Crystal & Symmetry & Case & Functional & Remark & Result \\
\hline
InSb & No. 129 & sheet, 3-layer slab & PBE+D3(BJ) & doubtful: the k-mesh, or the interpolation on it, may be too coarse & N(E) within ~0.2 eV of EF 0.269 states/eV per atom \\
(010) Al2PtTa surface & No. 26 & film thickness 11.3 Å & PBEsol & - & N(E) within ~0.2 eV of EF 0.781 states/eV per atom \\
(001) ZrHf2C3 surface & No. 71 & film thickness 4.9 Å & PBEsol & - & N(E) within ~0.2 eV of EF 0.526 states/eV per atom \\
TiPt & - & (100) film, about 9 Å thick, with Ni for the outermost Pt & PBE & - & N(E) within ~0.2 eV of EF 1.283 states/eV per atom \\
Ga8HfNa & No. 12 & - & PBE & - & N(E) within ~0.2 eV of EF 0.333 states/eV per atom \\
(11-20) MgBC surface & No. 187 & film thickness 7.1 Å & PW91 & - & N(E) within ~0.2 eV of EF 0.193 states/eV per atom \\
CoFe & - & (010) film, about 8 Å thick ({110} on the underlying cubic axes) & PBEsol & doubtful & N(E) within ~0.2 eV of EF 0.896 states/eV per atom \\
(001) CuBa2O3 surface & No. 71 & film thickness 19.4 Å & PBEsol+U & doubtful & N(E) within ~0.2 eV of EF 0.118 states/eV per atom \\
(110) zincblende NbN surface & No. 216 & film thickness 6.7 Å & PBE & - & N(E) within ~0.2 eV of EF 0.221 states/eV per atom \\
TiGaSb & Fdd2 & (100) surface, 5.3 Å film & PBEsol & - & N(E) within ~0.2 eV of EF 0.788 states/eV per atom \\
(001) MoPt2-type Ni2V surface & - & film thickness 3.7 Å & LDA & - & N(E) within ~0.2 eV of EF 2.026 states/eV per atom \\
PdTe2 & No. 164 & - & PBE & - & N(E) within ~0.2 eV of EF 0.465 states/eV per atom; average Fermi velocity 7.070 10⁵ m/s \\
(001) MnP-type NiSi surface & - & film thickness 11.0 Å & PBEsol & - & N(E) within ~0.2 eV of EF 0.376 states/eV per atom \\
(110) Pd surface & - & film thickness 5.6 Å & PBE+SOC & - & N(E) within ~0.2 eV of EF 2.425 states/eV per atom \\
Mo & - & (001) film, thickness ≈ 11 Å, W substituted for the outermost Mo & LDA & - & N(E) within ~0.2 eV of EF 0.933 states/eV per atom \\
HfTe2 & No. 164 & - & LDA+SOC & - & N(E) within ~0.2 eV of EF 0.320 states/eV per atom; average Fermi velocity 5.114 10⁵ m/s \\
(110) ZrHfC2 surface & No. 123 & film thickness 7.0 Å & PBEsol & - & N(E) within ~0.2 eV of EF 0.184 states/eV per atom \\
(010) NiCoFe surface & No. 44 & film thickness 8.7 Å & LDA & doubtful & N(E) within ~0.2 eV of EF 1.300 states/eV per atom \\
(100) MoTiC surface & No. 119 & film thickness 4.2 Å & PBEsol & - & N(E) within ~0.2 eV of EF 0.722 states/eV per atom \\
(11-20) Nb3ZrC4 surface & No. 166 & film thickness 6.4 Å & PBE & - & N(E) within ~0.2 eV of EF 0.414 states/eV per atom \\
K & - & (0001) film, thickness ≈ 8 Å, Rb substituted for the outermost K & PBE+SOC & - & N(E) within ~0.2 eV of EF 0.774 states/eV per atom \\
orthorhombic Ni3Ta & - & - & optB88-vdW & - & N(E) within ~0.2 eV of EF 0.621 states/eV per atom \\
WTaGe2Si2 & No. 38 & - & r2SCAN & - & N(E) within ~0.2 eV of EF 0.232 states/eV per atom \\
SnZrSe2S2 & No. 10 & sheet, thickness 1 layer & LDA & - & N(E) within ~0.2 eV of EF 0.195 states/eV per atom \\
(10-10) Al2Ru surface & No. 164 & film thickness 4.9 Å & PBEsol & - & N(E) within ~0.2 eV of EF 0.628 states/eV per atom \\
TiH2 & - & (111) film, thickness ≈ 8 Å, I substituted for the outermost H & optB86b-vdW & - & N(E) within ~0.2 eV of EF 0.473 states/eV per atom \\
D022 Pd3Nb & - & - & PBEsol & - & N(E) within ~0.2 eV of EF 0.465 states/eV per atom; average Fermi velocity 4.595 10⁵ m/s \\
(11-20) Ti2CN surface & No. 166 & film thickness 7.5 Å & r2SCAN & - & N(E) within ~0.2 eV of EF 0.319 states/eV per atom \\
β-WB & Cmcm & - & WC & - & N(E) within ~0.2 eV of EF 0.409 states/eV per atom; average Fermi velocity 6.566 10⁵ m/s \\
BiPd2Sb & No. 187 & - & WC & - & N(E) within ~0.2 eV of EF 0.490 states/eV per atom; average Fermi velocity 7.794 10⁵ m/s \\
rock-salt TiN & Fm-3m & - & RPBE & - & N(E) within ~0.2 eV of EF 0.408 states/eV per atom; average Fermi velocity 7.236 10⁵ m/s \\
MoTaS4 & No. 8 & - & revPBE & - & N(E) within ~0.2 eV of EF 0.445 states/eV per atom \\